{"formula": "CCHC* dissociation into CHC* and C* on Rh(211) with 19.7 preadsorbed O atoms per nm²", "case": "slab cell with a surface area of 1.07 nm²", "xc": "harmonic transition-state theory on r²SCAN+rVV10//rev-vdW-DF2", "remark": "the same calculation in rev-vdW-DF2 missed its lab check on clean surfaces' barriers; the surface itself rearranges; the energy of spin polarization is rev-vdW-DF2's; the layer rearranges into a higher form than its reference, and a lower one may exist; may include a further rebuilding of the surface; the slab's lower magnetic state isn't used", "log10 of the forward rate constant in s⁻¹ at 200 °C": -9.3, "log10 of the forward rate constant in s⁻¹ at 300 °C": -5.2, "log10 of the forward rate constant in s⁻¹ at 400 °C": -2.4}
{"formula": "step (CH3)3CNH2* + O* → CH3C(CH2)(CH3)NH2* + OH* on Ru(0001) with a preadsorbed O coverage of 9.8 nm⁻²", "case": "slab cell with a surface area of 1.02 nm²", "xc": "harmonic transition-state theory on rev-vdW-DF2", "remark": "this method missed its lab check on clean surfaces' barriers; may be too fast, as any rise to the separated fragments isn't counted", "log10 of the forward reaction rate per site in s⁻¹ at unit coverages and 200 °C": -4.4, "log10 of the forward reaction rate per site in s⁻¹ at unit coverages and 300 °C": -1.5, "log10 of the forward reaction rate per site in s⁻¹ at unit coverages and 400 °C": 0.6}